Computed values

- amorphous SiOCN containing 11 atomic percent hydrogen (modeled as Si40O40N18C10H14), reaction Si-O + HCl → Si-Cl + H-O of one molecule with one Si-O bond, at one 1.63 Å bond picked for a low transition state and for a low product, with the attacked Si bonded to 4 O, and the leaving O to 2 Si at an angle of 144° to the bond, in the product: r2SCAN+rVV10 (remark: the glass is a bond-switching model) separation between the Si under attack and the departing O 2.94 Å, Si(attacked)–Cl(molecule) distance 2.06 Å, distance d(Cl–H) between the molecule's Cl and the H being transferred 2.75 Å, d(O_leaving–H_transferred) 0.97 Å
- hydroxylated w-ZnO(0001) with a bridging OH density of 5.6 nm⁻², band of the antisymmetric Si-C stretch of CH3 bonded to Si (mixed with the rock of CH3 bonded to Si; 2 modes per cell) at the reacting site after the step O-H* + SiMe3(NMe2) → O-SiMe3* + HNMe2, cell area 1.1 nm²: r2SCAN+rVV10 (remark: such values missed their lab check in r2SCAN+rVV10; the slab has an unscreened polarization field; the product may have lower forms) intensity-weighted average harmonic wavenumber 669 cm-1, harmonic freq. (deuterated, H → D) 549 cm-1
- amorphous In-Zn mixed oxide with a molar In-to-Zn ratio of 1:5, O atom (bonded to 2 In and 2 Zn; 3.29 Å from the defect) at an O vacancy (charge 0; the missing O was bonded to 4 Zn; nearest metals Zn at 1.6 Å, Zn at 1.7 Å, Zn at 1.8 Å, Zn at 2.0 Å and Zn at 3.4 Å): HSE06 on r2SCAN geometries (remark: such values missed their lab check; a learned potential made the glass) oxygen-17 quadrupolar coupling C_Q 3.00 MHz
- SiC (silicon carbide) (#216), substitutional Fe on the Si site at the C-core 90° Shockley partial, Burgers vector 1/6⟨112⟩, line along ⟨110⟩, glide plane (111), core structure: glide set, with the double-period reconstruction, one defect per 12.3 Å of line: HSE06 on r2SCAN geometries (remark: the same calculation in r2SCAN missed its lab check in Si) segregation energy to the dislocation with EF at VBM + 0.55 eV, sign chosen so that positive means attraction 1.39 eV, segregation energy to the dislocation with EF at VBM + 2.23 eV, sign chosen so that positive means attraction 0.74 eV
- amorphous InGaZnO_x (In/Ga/Zn molar ratio 2/3/1), Ga atom (bonded to 5 O at 1.86 to 2.07 Å), quenched, defect-free, sample ID 6: HSE06 on r2SCAN geometries (remark: such values missed their lab check; a learned potential made the glass) ⁷¹Ga NMR quadrupolar coupling parameter C_Q 12.5 MHz
- the reaction Ru(cymene)(chd)* → Ru(chd)* + cymene* on Ru(10-15) precovered with 5.9 CO per nm², 1.69 nm² cell, chd: 1,3-cyclohexadiene, cymene: p-cymene: harmonic transition-state theory on RPBE//rev-vdW-DF2 (remark: an adsorbate's ring lies on the surface, and has nearly left its metal; the barrier may be too high, as the path starts above the reactants' lowest state; only an estimate, as no saddle converged; may be too fast, as any rise to the separated fragments isn't counted; the reactant is unbound in this method, so this means little) base-10 logarithm of the forward reaction rate constant in s⁻¹ at 200 °C -2.9, base-10 logarithm of the forward reaction rate constant in s⁻¹ at 300 °C 0.0, base-10 logarithm of the forward reaction rate constant in s⁻¹ at 400 °C 2.0
- unpassivated RuAl(110) surface, etch step CF4(g) → CF3 (on 2 Ru) + F (on 1 Al and 1 Ru) (CF4 breaking its C-F bond), 1.00 nm² surface cell: r2SCAN+rVV10 (remark: not checked against measurements; r2SCAN+rVV10's magnetism here may be an artefact) reactant adsorption energy before reaction (negative means binding) -0.23 eV
- gas-phase ligand-exchange reaction SiHCl3 + GeH4 → SiH2Cl2 + GeH3Cl: PW6B95-D3(BJ)//ωB97X-D3(BJ) (remark: not checked against measurements) activation enthalpy ΔH‡ at 298 K for the singlet pathway from isolated reactants 186.0 kJ/mol
- single Sn adatom at a densely packed step edge of Ni(100): transition-state theory on RPBE (remark: the same calculation in r2SCAN+rVV10 missed its lab check on barriers; the prefactor is assumed, and may be tenfold off) exchange-mediated step-descent rate per path, 25 °C 0.014 s⁻¹, exchange-mediated step-descent rate per path, 100 °C 9.8 s⁻¹, exchange-mediated step-descent rate per path, 250 °C 17000 s⁻¹, exchange-mediated step-descent rate per path, 400 °C 1.1e+06 s⁻¹
- amorphous In-Ga mixed oxide with a molar In-to-Ga ratio of 1:2, O atom (bonded to 1 In and 2 Ga; 1.69 Å from the defect) at interstitial H (charge +1; as a hydroxyl; nearest metals Ga at 2.3 Å, In at 2.6 Å, In at 2.6 Å, Ga at 2.7 Å and Ga at 2.7 Å): DFT-r2SCAN (remark: such values missed their lab check; a learned potential made the glass) oxygen-17 quadrupolar coupling C_Q 3.82 MHz, quadrupolar asymmetry parameter ηQ 0.40
- GaN(0001) covered with ¾ Cl per top-layer Ga, one impact of a neutral 50 eV Ar atom, θi = 0°, b = 1.42 Å from Cl at +1.8 Å and 0.16 Å from Ga at −0.1 Å relative to the top, T_slab = 0 K: PBEsol molecular dynamics (remark: not checked against measurements; one trajectory, not a mean) maximum depth d_max of Ar below the topmost host atom (negative above it) -0.82 Å, maximum recoil energy of any slab atom 14.66 eV
- the gas-phase ion-pair formation e⁻ + WCl5(NHtBu) → WCl4(NHtBu)⁺ + Cl⁻ + e⁻: ωB97M-V//ωB97X-D3(BJ) (remark: not checked against measurements) thermochemical threshold Eth(0 K) 6.25 eV